[HISS] bixbyite In2O3 in Ia-3, #206, titanium incorporated on the indium sublattice next to an indium vacancy defect, on In bonded to 6 O at 2.18 Å on average and In bonded to 6 O at 2.19 Å on average, magnetization 1 μB per cell at charge +1 and 0 μB per cell at charge 0 (remark: one charge is never the lowest (negative U); this method missed its lab check): transition level above valence band (+1/0) = 2.35 eV, transition level below conduction band (+1/0) = 1.19 eV
[harmonic transition-state theory on RPBE//rev-vdW-DF2] the reaction HI* + F* → HF* + I* on Ru(0001) precovered with 11.8 F per nm², 1.02 nm² cell (remark: the barrier may be far too high, as the top wasn't joined to the reactant; a lower path, on which other bonds change too, may exist; no saddle, as the path falls straight to the products): log10 of the forward rate constant in s⁻¹ (200 °C, per site at unit coverages) = 5.9, log10 of the forward rate constant in s⁻¹ (300 °C, per site at unit coverages) = 7.0, log10 of the forward rate constant in s⁻¹ (400 °C, per site at unit coverages) = 7.8
[HSE06 hybrid DFT] ordered Hf0.5Zr0.5O2 in Pc, #7, tungsten incorporated on the hafnium sublattice next to a hydrogen interstitial, polar orthorhombic, Hf–Zr ordered on alternate (001) planes, defect charge +1, spin 1, roughly C1-symmetric: net spin on all the H atoms = 0.02 electrons, net spin on all the Hf atoms = 0.02 electrons, net spin on all the O atoms = 0.40 electrons, net spin on all the W atoms = 1.52 electrons, net spin on all the Zr atoms = 0.04 electrons
[HSE06+D3(BJ)//r²SCAN+rVV10] a 6-atom Rh cluster on bare α-MoO3(010), lowest form found, unreacted with the surface (remark: the same calculation in r2SCAN+rVV10 missed its lab check; an atom lies within the surface): binding energy per atom against isolated adatoms (positive if bound) = 0.25 eV, binding energy per atom against free atoms (positive if bound) = 3.15 eV
[rev-vdW-DF2] (0001) surface of β-Si3N4 bearing 6.0 NH2 and 6.0 NH per square nanometer, band of the scissor of NH2 bonded to Hf and Si (one mode per cell) at the reacting site before the step N-Hf(NH2)(NEtMe)2* + NH3 → N-Hf(NH2)2(NEtMe)* + HNEtMe (earlier: Hf(NEtMe)4 binds at N-H and loses NEtMe as HNEtMe, then NH3 replaces the grafted group's NEtMe with NH2, releasing HNEtMe), 1.5 nm² surface cell (remark: such values missed their lab check in r2SCAN+rVV10): harmonic wavenumber = 1535 cm-1
[r²SCAN + transition-state theory] interstitial H in amorphous In-W-Zn oxide (In:W:Zn = 3:1:2), 155-atom sample no. 2 (remark: a learned potential made the glass; the activation energy is too high, to judge by measurements on In-Ga-Zn oxides): log10 of the defect's diffusivity in cm²/s (charge +1, at 100 °C) = -15.9, log10 of the defect's diffusivity in cm²/s (charge +1, at 200 °C) = -13.1, log10 of the defect's diffusivity in cm²/s (charge +1, at 300 °C) = -11.2, log10 of the defect's diffusivity in cm²/s (charge +1, at 400 °C) = -10.0
[RPBE//r²SCAN+rVV10] bare α-Al2O3(0001), etch step COF2(g) → COF (on 1 Al and 1 O) + F (on 1 Al), with the surface's Al-Al, Al-O and Al-O parted (COF2 breaking its C-F bond), 1.37 nm² cell (remark: not checked against measurements): adsorption energy before reaction (negative if bound) = -0.34 eV, reaction energy (from the separated reactants to the product) = -2.30 eV
[PBEsol ΔSCF on r²SCAN+rVV10 geometries] bare Cu(111), surface Cu atom (bonded to 9 Cu, and to N of the adsorbate; 0.2 Å above the adsorbate-free surface's top heavy atom; one of 2 alike) beside the adsorbed product of the step SiH3(NiPr2) → SiH3* + NiPr2*, coverage 1.14 per nm² (remark: its lab check passed, but had no case like this; the product may have lower forms): core-level Cu 2p3/2 binding energy (from the Fermi level, calibrated to one measured line) = 932.48 eV, core-level Cu 2p3/2 binding-energy shift (relative to the substrate's own line) = -0.33 eV
[r²SCAN-D4//ωB97X-D3(BJ)] gas-phase dissociative ionization e⁻ + Ni(Me-amd)2 → Ni(Me-amd)⁺ + Me-amd + 2 e⁻, Me-amd: N,N'-dimethylacetamidinato (remark: not checked against measurements): thermochemical threshold energy at 0 K = 9.92 eV
[HSE06 ΔSCF on r²SCAN+rVV10 geometries] OH- and H-passivated Si(100)-2×1 (one of each per dimer, OH lining one side of the row and H the other), C atom (in a molecule with no bond to the surface; bonded to 3 H and Si; one of 3 alike) of intact adsorbed SiMe3(OEt), areal coverage of 0.85 per square nanometer (remark: its lab check passed, but had no case like this; the surface is metastable, as it has a lower form): core-level C 1s binding energy (from the vacuum level of the adsorbate-free surface, calibrated to one measured line) = 289.54 eV
[r²SCAN on HSE06 geometries] 4H-SiC, boron incorporated on the carbon sublattice next to germanium incorporated on the silicon sublattice, 4H polytype, charge +1, spin 1, on the hexagonal site of Si and the quasi-cubic site of C, about C1 symmetry, nucleus: C with 4 Si at 1.88 to 1.90 Å, 3.04 Å from the atom with the most spin (remark: the ground state is unsure): net spin on the atom (in its Voronoi cell) = 0.078 electrons
[r2SCAN meta-GGA] orthorhombic ReAl6 in Cmcm, #63, off-center Cl on the Al site, Wyckoff position 8e (Al): relaxation volume (224-site supercell) = 10.4 Å³, distance from the defect atom to the nearest Al atom = 2.26 Å, displacement of the Cl defect atom from the center of its site = 0.95 Å
[r2SCAN meta-GGA] interstitial O near the interfaces of the Hf0.5Zr0.5O2/SiO2/Si(001) structure, 3.3 Å into the amorphous Hf0.5Zr0.5O2 from interface 3, the second interface of SiO2 with Hf0.5Zr0.5O2, bonded to 1 Hf + 2 Zr at charge -2, Fermi level at the VBM of Si, against O2 molecules (remark: one site in one model; includes a wider rearrangement of the stack; the defect moves or rebonds away from this site; not converged with the cell's size; not checked against measurements): formation energy (charge -2) = -3.02 eV
[r2SCAN meta-GGA] cubic LiF in Fm-3m, #225, (110) cleavage, lithium and fluorine in the top layer of each fracture surface, split between planes spaced 1.41 Å apart: traction (at a rigid opening of 2.6 Å) = 1.36 GPa, traction (at a rigid opening of 3.6 Å) = 0.38 GPa
[HSE06 hybrid DFT] 1T-HfS2 in P-3m1, #164, fluorine incorporated on the sulfur sublattice (remark: a less sure level; may be too deep; this method missed its lab check): transition level below conduction band (+1/0) = 0.09 eV
[LAK on r²SCAN geometries] amorphous In-Ga-Zn oxide (In:Ga:Zn = 1:1:2), In atom (neighbours O at 2.06, 2.12, 2.14 and 2.37 Å; nearest metal Zn at 2.80 Å; 1.93 Å from the defect) with the most spin in its sphere at an O vacancy with one H 3.1 Å away (charge 0; as H on metal; the missing O was bonded to 2 Ga and 1 Zn; the metals nearest to the vacant site are In at 1.9 Å, Zn at 2.2 Å, Ga at 2.7 Å, In at 3.0 Å and Ga at 3.1 Å) (remark: a learned potential made the glass; it may ionize in a larger cell; this form is never the stable one in HSE06): net s spin on the atom (in its PAW sphere) = 0.135 electrons, net p spin on the atom (in its PAW sphere) = 0.081 electrons, net d spin on the atom (in its PAW sphere) = 0.004 electrons
[PBE0-D3(BJ)/SMD//B3LYP-D4] HF2⁻ attack with Si–N bond breaking at the Si(NH2)2-NH site of a Si(NH2)2NH(SiH2NH)3 ring cluster representing silicon nitride in aqueous medium, 3 additional explicit H₂O, etchant at 1 mol L⁻¹, associative reaction path (remark: this method missed its lab check): Gibbs energy of the reactant complex relative to the separated reactants (25 °C) = 13.2 kJ/mol, Gibbs energy of the first transition state relative to the separated reactants (Si-F forms, 25 °C) = 42.8 kJ/mol, Gibbs energy of the first intermediate relative to the separated reactants (adduct, 25 °C) = -16.3 kJ/mol, Gibbs energy of the second transition state relative to the separated reactants (2 H transfers, 25 °C) = 39.1 kJ/mol, Gibbs energy of the second intermediate relative to the separated reactants (adduct, 25 °C) = 23.5 kJ/mol, Gibbs energy of the third transition state relative to the separated reactants (Si-N breaks, 25 °C) = 31.4 kJ/mol
[r²SCAN with semicore states] amorphous Ga-Zn-O with Ga:Zn = 1:2, Ga atom (bonded to 5 O at 1.86 to 2.03 Å), quenched structure 4, no defects (remark: such values missed their lab check; a learned potential made the glass): quadrupole coupling C_Q of ⁷¹Ga = -13.8 MHz
[PBEsol on HSE06 geometries] wurtzite GaN in P63mc, O on N's site next to a vacancy of N, charge +1, spin 1/2, about Cs symmetry, nucleus: N with 4 Ga at 1.94 to 1.95 Å, 3.73 Å from the atom with the most spin, mean of 2 alike: isotropic ¹⁴N hyperfine coupling a = 13.0 MHz, axial ¹⁴N hyperfine coupling b (A∥ = a + 2b) = 1.29 MHz, quadrupole coupling eQVzz/h of ¹⁴N = 0.40 MHz, net spin on the atom (in its Voronoi cell) = 0.030 electrons
[HSE06 hybrid DFT] O vacancy in amorphous In–Ga–O with a cation ratio In:Ga of 1:2, averaged across sites (remark: a learned potential made the glass; not checked against measurements; the RPA puts such levels lower in energy; some of its traps are shallow in r2SCAN, and may ionise in a larger cell): transition level below conduction band (+2/0) = -0.01 eV, transition level below conduction band (+2/0, after any downhill hop at each charge) = -0.15 eV
[HSE06//r²SCAN+rVV10] initially bare monoclinic WO3(001), after replacing 3.7 O per nm² by 2 Br each, 1.08 nm² cell: highest occupied level of the slab's upper half (relative to vacuum) = -7.68 eV, lowest unoccupied level of the slab's upper half (relative to vacuum) = -6.10 eV
[r²SCAN molecular dynamics] initially clean TiN(100) with 8.4 F atoms added per nm², recoil ejection of TiF from the surface, recoil: 10.97 eV to whole TiF, direction: outward normal, Ti-N bonds to surface: 5, depth of group's Ti below highest atom: 1.77 Å, cell: 0.71 nm², temperature: 0 K, one trajectory: greatest force pulling the TiF back = 3.95 eV/Å, rise of the TiF at the greatest force = 1.39 Å, angle of its flight from the normal (as the TiF comes clear) = 32 degrees, kinetic energy of its lateral motion (as the TiF comes clear) = 0.46 eV, kinetic energy of its rotation and vibration (as the TiF comes clear) = 0.03 eV, kinetic energy of the slab (as the TiF comes clear) = 1.27 eV
[r²SCAN-D4/SMD//B3LYP-D4] the aqueous cleavage of the Si-B bond of SiF3-BH3⁻ (a cluster model of boron-doped silicon) by OH⁻, 3 further explicit waters, etchant at 1 mol/L, associative path (remark: this method missed its lab check; the change with temperature is unreliable; continuum solvation is poor at so high a charge): log10 of the Eyring rate per bond in s⁻¹ (80 °C, 1 mol/L of etchant) = -2.4
[optB88-vdW//rev-vdW-DF2] an adlayer of OH on Al/Cu-terminated η2-CuAl(001) (axes b < c < a), 1.23 nm² cell (remark: not checked against measurements; the surface itself rearranges; at best metastable in rev-vdW-DF2; may be far too high, as forms that rebuild the surface were set aside): mean formation energy per adsorbate (13.0 per nm², against H2O(g) and H2(g)) = -1.34 eV
[transition-state theory with Eckart tunneling on r²SCAN-D4//ωB97X-D3(BJ)] homogeneous gas reaction in which Hf(CH3O)4 and SiH2Cl2 swap ligands to yield Hf(CH3O)3Cl and SiH2ClOCH3 (remark: not checked against measurements; overstated, as the saddle lies below the reactants): log10 of the rate constant in cm³ molecule⁻¹ s⁻¹ (100 °C, high-pressure limit) = -12.1, log10 of the rate constant in cm³ molecule⁻¹ s⁻¹ (200 °C, high-pressure limit) = -12.7, log10 of the rate constant in cm³ molecule⁻¹ s⁻¹ (300 °C, high-pressure limit) = -13.1, log10 of the rate constant in cm³ molecule⁻¹ s⁻¹ (400 °C, high-pressure limit) = -13.3
[G0W0@ωB97X-D3(BJ)//ωB97X-D3(BJ)] gaseous InBr3, name: indium tribromide (remark: not checked against measurements): binding energy of occupied level 8 (counted from the highest, with levels of like energy grouped) = 26.4 eV, binding energy of occupied level 9 (counted from the highest, with levels of like energy grouped) = 26.4 eV
[LDA on r²SCAN+rVV10 geometries] short-circuited CoSi2/o-Hf0.5Zr0.5O2/CoSi2 heterostructure (polar Pca2_1 phase, Si-terminated electrodes, all layers (001)-oriented), 8 cation planes thick, ordered alloy, fluorite-type CoSi2 strained to fit the film, abrupt single-domain model, polarization counted from cubic fluorite, with 1/2 O removed and 1/2 F added for each outermost cation at its top interface, at the bottom electrode (remark: the same calculation in r2SCAN+rVV10 missed its lab check; the electrode is strained by up to 5.1%; includes any change in the interface's bonding): change in the electron barrier on polarization switching (pointing away from the electrode minus toward it) = 0.06 eV
[RPBE//rev-vdW-DF2] CHC adsorbed on Al-terminated Ni2Al3(10-11) (remark: the same calculation in rev-vdW-DF2 missed its lab check): formation energy (against CH4(g) and H2(g)) = 3.24 eV
[DD-r²SCAN] monoclinic HfO2 in P21/c, #14, silicon incorporated on the hafnium sublattice next to a hydrogen interstitial, spin state with total moment 0 μB for defect charge +1 and 1 μB for defect charge 0 (remark: one charge is never the lowest (negative U); the host also self-traps holes; such values missed their lab check): vertical emission energy if radiative (hole capture at charge 0) = 1.85 eV
[r2SCAN meta-GGA] La on Ti's site in amorphous TiB2, mean over sites (remark: not checked against measurements; a learned potential made the glass): substitution energy (against bulk La and bulk Ti) = 3.46 eV
[ωB97M-V/SMD//B3LYP-D4] Si-N bond breaking by acid hydrolysis (H3O⁺ in water, Si3N4 cluster model SiF3-NHSi(OH)3), 3 additional explicit H₂O, etchant at 1 mol L⁻¹, associative reaction path (remark: this method missed its lab check): Gibbs energy of the third intermediate relative to the separated reactants (adduct, 25 °C) = 9.2 kJ/mol, Gibbs energy of the fourth transition state relative to the separated reactants (Si-N breaks, 25 °C) = 26.8 kJ/mol, Gibbs energy of the product complex relative to the separated reactants (25 °C) = -26.7 kJ/mol
[r²SCAN+rVV10 with HSE06 band edges] rock-salt PbSe in Fm-3m, #225, oxygen incorporated on the selenium sublattice (remark: this method missed its lab check): only stable charge = 0.00 e